First-principles data

formula & space group & theory & net spin moment [μB/atom] \\
\hline
ordered Rb$_{0.5}$K$_{0.5}$CuF$_4$ & I$\bar{4}$ & r²SCAN & 0.00 \\